Simulation summary

Task: estimate the r2SCAN-D4/SMD//B3LYP-D4 result for the cleavage of the Si–O bond by aqueous HF₂⁻ in the Si(OH)F₂-OSiH₃ cluster model of SiO₂ (6 further explicit waters, etchant at 1 mol/L, an alternative to the lowest path found, associative path) (remark: this method missed its lab check).
Answer: ΔG‡ at 25 °C (maximum rise in G from the reactants or any prior minimum) 28.2 kJ/mol

Task: estimate the PBE0-D3(BJ)/SMD//B3LYP-D4 result for the aqueous Si(SiH₃)₂(OH)-SiH₃ + H2O reaction assisted by NH₃ (Si–Si cleavage in a cluster model of silicon) (3 further explicit waters, etchant at 1 mol/L, associative path) (remark: this method missed its lab check; rough, as its top isn't a saddle).
Answer: ΔG‡ at 25 °C (maximum rise in G from the reactants or any prior minimum) 84.4 kJ/mol and log10 k (Eyring, per bond, k in s⁻¹, 25 °C, 1 M etchant) -2.0

Task: estimate the LC-ωPBE-D3(BJ)/SMD//B3LYP-D4 result for the breaking of the Si-O bond by H2O attack on Si(CH₃)₂(OH)-OSiH₃ (a molecular model of low-k organosilicate) in aqueous media (3 further explicit waters, in pure water, associative path) (remark: this method missed its lab check).
Answer: ΔG‡ at 25 °C (maximum rise in G from the reactants or any prior minimum) 130.0 kJ/mol and log10(k_Eyring/s⁻¹) per bond at 25 °C in pure water -10.0

Task: estimate the PBE0-D3(BJ)/SMD//B3LYP-D4 result for the aqueous cleavage of the Ge-Ge bond of GeF3-GeH3 (a cluster model of germanium) by OH⁻ (3 further explicit waters, etchant at 1 mol/L, associative path) (remark: this method missed its lab check; ωB97M-V's barriers for Ge and SiGe are far above those from measured etch rates).
Answer: ΔG‡ at 25 °C (maximum rise in G from the reactants or any prior minimum) 134.0 kJ/mol and log10 k (Eyring, per bond, k in s⁻¹, 25 °C, 1 M etchant) -10.7

Task: estimate the ωB97M-V/C-PCM//B3LYP-D4 result for the aqueous oxidation of the Ge-H bond of Ge(SiH3)2F-H (a cluster model of SiGe) by HO2⁻ (3 further explicit waters, etchant at 1 mol/L, multistep oxidation) (remark: this method missed its lab check; probably too high, as this functional overestimates saddles with a long O-O bond; ωB97M-V's barriers for Ge and SiGe are far above those from measured etch rates).
Answer: ΔG‡ at 25 °C (maximum rise in G from the reactants or any prior minimum) 114.8 kJ/mol and log10 k (Eyring, per bond, k in s⁻¹, 25 °C, 1 M etchant) -7.3

Q: What does ωB97M-V/C-PCM//B3LYP-D4 give for Si–Si bond oxidation in Si(SiH₃)₂F-SiH₃ (Si cluster model) by aqueous HO₂⁻ (3 further explicit waters, etchant at 1 mol/L, multistep oxidation) (remark: this method missed its lab check; rough, as its top isn't a saddle)?
A: The maximum Gibbs energy rise from the reactants or any on- or off-path minimum to a later transition state at 25 °C is 38.0 kJ/mol and the log10 k (Eyring, per bond, k in s⁻¹, 25 °C, 1 M etchant) is 6.1.

Task: estimate the LC-ωPBE-D3(BJ)/SMD//B3LYP-D4 result for the aqueous cleavage of the Si-N bond of SiF3-NHSiH3 (a cluster model of silicon nitride) by water (3 further explicit waters, in pure water, associative path) (remark: this method missed its lab check; ωB97M-V's Si-N barriers are far below those from measured etch rates).
Answer: ΔG‡ at 25 °C (maximum rise in G from the reactants or any prior minimum) 29.0 kJ/mol and log10(k_Eyring/s⁻¹) per bond at 25 °C in pure water 7.7

Task: estimate the ωB97M-V/SMD//B3LYP-D4 result for OH⁻-induced Si–O bond scission in Si(CH₃)₂(OH)–OSiH₃ (low-k OSG cluster model) in aqueous solution (3 further explicit waters, etchant at 1 mol/L, associative path) (remark: this method missed its lab check).
Answer: ΔG‡ at 25 °C (maximum rise in G from the reactants or any prior minimum) 61.2 kJ/mol, log10 k (Eyring, per bond, k in s⁻¹, 25 °C, 1 M etchant) 2.1 and log10 of the bimolecular Eyring rate constant per bond (L mol⁻¹ s⁻¹, 25 °C, dilute limit) 2.6

Q: What does PBE0-D3(BJ)/SMD//B3LYP-D4 give for the aqueous cleavage of the Si-O bond of Si(OSi(OH)3)(OH)2-OSi(OH)3 (a cluster model of SiO2) by water (3 further explicit waters, in pure water, associative path) (remark: this method missed its lab check)?
A: The ΔG‡ at 25 °C (maximum rise in G from the reactants or any prior minimum) is 85.7 kJ/mol and the log10(k_Eyring/s⁻¹) per bond at 25 °C in pure water is -2.2.

Q: What does ωB97M-V/SMD//B3LYP-D4 give for the HF₂⁻-induced splitting of the Si–N bond of the water-solvated silicon nitride cluster Si(NH₂)₃-NHSi(OH)₃ (3 further explicit waters, etchant at 1 mol/L, associative path) (remark: this method missed its lab check; probably overstates the barrier, as another protonated group would leave first; ωB97M-V's Si-N barriers are far below those from measured etch rates)?
A: The ΔG‡ at 25 °C (maximum rise in G from the reactants or any prior minimum) is 48.1 kJ/mol, the log10 k (Eyring, per bond, k in s⁻¹, 25 °C, 1 M etchant) is 4.4 and the log10 of the bimolecular Eyring rate constant per bond (L mol⁻¹ s⁻¹, 25 °C, dilute limit) is 9.0.

Q: What does r2SCAN-D4/SMD//B3LYP-D4 give for hydrolysis of the Ge–Sn bond in the GeSn cluster model GeF₃-SnH₃ by H2O in aqueous solution (3 further explicit waters, in pure water, associative path) (remark: this method missed its lab check)?
A: The ΔG‡ at 25 °C (maximum rise in G from the reactants or any prior minimum) is 139.8 kJ/mol and the log10(k_Eyring/s⁻¹) per bond at 25 °C in pure water is -11.7.

Task: estimate the LC-ωPBE-D3(BJ)/SMD//B3LYP-D4 result for the aqueous cleavage of the Si-N bond of Si(OPO(OH)2)(OH)2-NHSiH3 (a cluster model of nitride in phosphoric acid) by water (helped by H3PO4) (3 further explicit waters, etchant at 1 mol/L, associative path) (remark: this method missed its lab check; ωB97M-V's Si-N barriers are far below those from measured etch rates).
Answer: ΔG‡ at 25 °C (maximum rise in G from the reactants or any prior minimum) 20.9 kJ/mol and log10 k (Eyring, per bond, k in s⁻¹, 25 °C, 1 M etchant) 9.1